Nb3Au (P4/mmm, #123), (110)-oriented surface, d_slab = 4.8 Å by HSE06 → computed energy band gap 0.00 eV [experimental value: bulk Nb3Au (A15, Pm-3n): band gap = 0 eV (a metal, no gap)]
ruthenium monosulfide, 2D sheet by r2SCAN+SOC → DOS within ~0.4 eV of EF 0.293 states/eV per atom
V2CuGa (P21/m), (010) surface, 9.4 Å film by r²SCAN → DOS within ~0.2 eV of EF 0.669 states/eV per atom
HgZn2Te3 (Cm), Br substituting for Te (site 1 of 6), 1 in 18 by r²SCAN → a-axis lattice constant 16.50 Å, cell length b 4.403 Å, lattice constant c 10.60 Å, mean dopant-site bond length (CN = 4) 2.923 Å, atomic volume change ΔΩ/Ω0 0.818 %
SrCaRuH6 (F-43m) by RPA@r2SCAN → formation energy from the elements -0.62 eV per atom
Cd2Zn2S3Se (R3m) by Stillinger-Weber (force field) → elastic modulus C44 36.96 GPa, Poisson's ratio (Voigt–Reuss–Hill average) 0.265, vL (polycrystal) 5.084 km/s, polycrystalline transverse sound velocity 2.875 km/s, Debye temperature from elastic constants 334.4 K
CsRbGd2Se4 (P2/m, #10) by HISS → net magnetic moment μ 1.75 Bohr magnetons per atom
Rh5CoAl4 (P4/mmm, #123), (110)-oriented surface, d_slab = 4.2 Å by PET-OMat-S (machine-learned potential) → surface energy 1.87 J/m2
Ca2Pd3AuSi4 (P-4m2), neutral Pd-on-Ca antisite, 30-atom cell by r²SCAN → DOS within ~0.4 eV of EF 0.419 states/eV per atom
Ca3Sn (P6_3/mmc, #194), (10-11)-oriented surface, d_slab = 8.2 Å by r²SCAN → mean distance to the closest neighbouring atom 3.300 Å, geometric slab thickness excluding atomic radii 8.475 Å, minimum distance between any two atoms 3.173 Å
IrCuZnGa (I-4m2, #119) by vdW-DF-C09 (remark: doubtful: it includes the strain energy of another functional's geometry) → formation energy from the elements -0.22 eV per atom
TaMoS4 (Pmma, #51) by rVV10 → DOS within ~0.4 eV of EF 0.506 states/eV per atom, Voigt–Reuss–Hill shear modulus 29.94 GPa, isotropic Young's modulus in the Voigt–Reuss–Hill (VRH) scheme 76.06 GPa, Poisson's ratio (Voigt–Reuss–Hill average) 0.270
MgLa2HfO6, film, in (11-20) orientation,, around 11 angstroms thick, outermost oxygen swapped out for selenium by PBEsol → computed energy band gap 2.69 eV
CsLiMnTe2 (I-4m2, #119), neutral Mn-site vacancy (V_Mn), calculated in a cell of 45 atoms by HSE06 (remark: not the ground state) → computed largest eigenvalue gap in the neighborhood of the Fermi level 2.074 eV, total magnetic moment per cell 38 Bohr magnetons, largest on-site spin moment 4.617 Bohr magnetons
Sr4Pt2Cd6Al5Ga3 (Fmm2, #42) by r²SCAN → mean atomic volume 22.9 Å^3/atom
Sc2PdAu (P4/mmm, #123), neutral Au-on-Sc antisite defect (Au_Sc), calculated in a cell of 32 atoms by SOGGA11 → DOS within ~0.4 eV of EF 0.663 states/eV per atom
NbMo11Al4 (Amm2, #38), neutral Mo-site vacancy (V_Mo) (site 5 of 6), calculated in a cell of 32 atoms by AM05 → DOS within ~0.4 eV of EF 0.589 states/eV per atom
Ti4TaAl5 (P2/m) by r2SCAN+SOC → mean atomic volume 16.1 Å^3/atom
Sr2CuPd (Cm) by LDA (remark: doubtful: it includes the strain energy of another functional's geometry) → mixing energy relative to SrCu and SrPd in the R-3m structure -61.14 meV atom⁻¹
LaPtSbO6 (P312, #149), neutral Sb self-interstitial (Sb_i), calculated in a cell of 54 atoms by vdW-DF → computed largest eigenvalue gap in the neighborhood of the Fermi level 1.266 eV, computed occupied-unoccupied gap 0.293 eV
Fe3Co (I4/mmm, #139), neutral O interstitial (O_i), Fe-rich case, periodic cell with 32 atoms by r²SCAN (remark: doubtful: it includes the strain energy of another functional's geometry) → ΔEf 1.07 eV
ScRu6P4 (P-6m2, #187) by PBEsol → DOS within ~0.4 eV of EF 0.468 states/eV per atom
BaRhTeO6 (P312, #149), (11-20)-oriented surface, d_slab = 5.2 Å by PBEsol → surface energy 1.00 J/m2
In6GaAs7 (I-4m2, #119), neutral Li interstitial (Li_i), 28-atom cell, μi = μi(pure element) by r2SCAN+D3(BJ) → ΔEf -0.01 eV